DFT results

* amorphous SiO2 surface with an OH density of 4.1 nm⁻², reaction O-H* + Mo(NtBu)2(NMe2)2 → O-Mo(NtBu)2(NMe2)* + HNMe2 (Mo(NtBu)2(NMe2)2 = bis(tert-butylimido)bis(dimethylamido)molybdenum) at a full inhibitor layer of acetic acid (bound by AcOH + OH* → C2H3O2* + H2O; 3.4 per nm²), less one molecule per cell,, cell footprint 1.45 nm²: ωB97M-V//r2SCAN+rVV10 (remark: not checked against measurements; an unconfirmed saddle; one patch of a glass that a learned potential made; the slab has a lower form) E_TS relative to the separated reactants -0.80 eV, activation barrier from the adsorbed state 0.26 eV
* gaseous Ti(O)H2, name: dihydridooxotitanium: CCSD(T)//ωB97X-D3(BJ) (remark: not checked against measurements) IE_v 10.52 eV, vertical electron affinity EA_v 1.22 eV, electron affinity (adiabatic) 1.64 eV, vertical electron detachment energy of the anion 1.84 eV